DFT results

low-density non-crystalline InGaZnO4 (mass density 5.53 g/cm³), Ga atom (neighbours O at 1.83, 1.84 and 1.86 Å; nearest metal In at 2.94 Å; 1.67 Å from the defect) with the most spin in its sphere at an O vacancy (charge +1; the missing O was bonded to 2 In, 1 Ga and 1 Zn; nearest metals Ga at 1.7 Å, Zn at 2.0 Å, In at 2.5 Å, In at 2.9 Å and Ga at 3.2 Å) by r2SCAN (remark: a learned potential made the glass; this form is never the stable one in HSE06) => spin-up minus spin-down s-electron count in the atomic PAW sphere 0.071 electrons, p-orbital spin population in the atom's PAW sphere 0.081 electrons, l = 2 spin population in the atom's PAW augmentation sphere 0.014 electrons
amorphous SiO2 with 4.1 OH per 100 Å² of surface, reaction O-H* + AlEt3 → O-AlEt2* + C2H6 (AlEt3 = triethylaluminium), 1.45 nm² cell by optB88-vdW//r2SCAN+rVV10 (remark: not checked against measurements; one patch of a glass that a learned potential made; the slab has a lower form) => energy of the adsorbed products relative to the separated reactants -3.07 eV, net reaction energy with reactants and products at infinite separation -2.77 eV, desorption energy E_des of the gas-phase product 0.30 eV
chlorinated m-HfO2(-111), terminal Cl 2.3 nm⁻², bridging Cl 6.9 nm⁻², etch step *HfCl2 + *O + HF(g) + H2O(g) → *HfCl2-F + *O-H + H2O(g) (HF splitting its H-F bond over HfCl2 and O, with H2O as the proton's relay), at a site where one Hf atom starts bonded to O at 1.98, O at 2.03, O at 2.06, O at 2.17, O at 2.31, Cl at 2.42, Cl at 2.73 Å, 1.31 nm² cell by r2SCAN+rVV10 (remark: includes the strain of a crowded layer) => transition-state Bader charge of the reacting Hf atom 2.71 e, transition-state Bader charge of the reacting F atom -0.75 e
*CH4 → *CH3 + *H over Ru(10-15) by harmonic transition-state theory on r2SCAN+rVV10//rev-vdW-DF2 (remark: the same calculation in rev-vdW-DF2 missed its lab check on barriers) => log10 of the rate constant of the forward reaction in s⁻¹ at 200 °C 7.6, log10 of the rate constant of the forward reaction in s⁻¹ at 300 °C 8.4, log10 of the rate constant of the forward reaction in s⁻¹ at 400 °C 8.9, log10(k_rev/s⁻¹) at 300 °C, per site at unit coverages 3.5, common logarithm of the reaction probability per molecule striking the surface from the gas at 300 °C -1.7